Computed values

At the r²SCAN level, an In atom (bonded to 6 O; 2.54 Å from the defect) at interstitial H (charge +1; as a hydroxyl; nearest metals In at 2.5 Å, In at 2.7 Å, Ga at 2.7 Å, Ga at 2.9 Å and In at 3.1 Å) in amorphous InGaZnO4 (remark: not checked against measurements; a learned potential made the glass; without the cell's charged background, about 0.2 eV higher per unit of positive charge; with the core hole its sign may differ) shows an initial-state indium 1s core-electron binding energy minus its mean value in the film without defects of -0.03 eV and an initial-state indium 1s core-electron binding energy minus that of the same atom without the defect of 0.27 eV.